DFT results

the gas-phase reaction Al(CH3CH(CH3)O)Cl2 → Al(CH3)Cl2 + CH3CHO was studied in rev-vdW-DF2//PBE0-D3(BJ) (remark: not checked against measurements), where its reaction enthalpy at 298 K equals 147.4 kJ/mol.